First-principles data

HSE06 on r²SCAN geometries run on indium zinc oxide (amorphous, 1 In per 1 Zn), O atom (of those within 4 Å) whose 1s level changes most at an O vacancy (charge 0) (remark: such values missed their lab check; a learned potential made the glass; some sites may ionize in a larger cell; some sites aren't minima in HSE06; some sites include a lasting rearrangement of the glass) finished: size of the quadrupole coupling C_Q of ¹⁷O (mean over the 7 sites where it's bonded to 1 In and 3 Zn) = 2.17 MHz
r2SCAN run on indium zinc oxide (amorphous, 1 In per 3 Zn), O atom (of those within 4 Å) whose 1s level changes most at an O vacancy (charge +2) (remark: such values missed their lab check; a learned potential made the glass; some sites include a lasting rearrangement of the glass) finished: size of the quadrupole coupling C_Q of ¹⁷O (mean over the 8 sites where it's bonded to 4 Zn) = 3.01 MHz